C4 Nb1 Ti2 W1 [R-3m, #166]
functional: r²SCAN
lattice constant a: 3.088 angstrom
c lattice constant: 30.43 angstrom

Au3 In1 Sb2 [I4/mmm, #139]
functional: r²SCAN
lattice constant a: 3.982 angstrom
c lattice constant: 17.50 angstrom
density: 11.36 g/cm^3
average nearest-neighbor distance: 2.782 angstrom
min. internuclear distance: 2.740 angstrom

Cr3 O10 Sr4 [I4/mmm, #139], sulfur dopant on an oxygen site (site 4 of 4), 10% S
functional: r²SCAN
remark: not the ground state
lattice constant a: 3.843 angstrom
c lattice constant: 31.02 angstrom
⟨d⟩ from the doped site to its 2 NNs: 2.253 angstrom
lattice volume change on a per-atom basis: 13.73 %

ordered Cd0.5Hg0.25Zn0.25Te [P-42m, #111], indium dopant on a zinc site, 1 in 4
functional: r²SCAN
lattice constant a: 6.512 angstrom
c lattice constant: 6.481 angstrom
⟨d⟩ from the doped site to its 4 NNs: 2.891 angstrom
lattice volume change on a per-atom basis: 2.514 %

Ba2Se3S [P1]
functional: HSE06
lattice constant a: 4.933 angstrom
unit-cell edge length b: 5.387 angstrom
c lattice constant: 8.584 angstrom

Bi2 F8 Ni1, 2D form
functional: r²SCAN
lattice constant a: 3.492 angstrom
unit-cell edge length b: 19.30 angstrom
thickness excluding van der Waals radii: 2.823 angstrom

O11 Sn4 Sr4 [Pm, #6], arsenic dopant on a tin site (5-fold site), 1 in 8
functional: r²SCAN
lattice constant a: 5.789 angstrom
unit-cell edge length b: 7.962 angstrom
c lattice constant: 5.796 angstrom
⟨d⟩ from the doped site to its 5 NNs: 2.047 angstrom
lattice volume change on a per-atom basis: 0.483 %

cubic perovskite BaMoO3 [Pm-3m, #221]
functional: r²SCAN
lattice constant a: 4.042 angstrom
density: 7.074 g/cm^3
average nearest-neighbor distance: 2.188 angstrom
Mo–neighbour distance averaged over the 6 closest atoms: 2.021 angstrom
observed: a = 4.04 Å (perovskite type), density 7.079 g/cm³ (perovskite type, X-ray cell volume)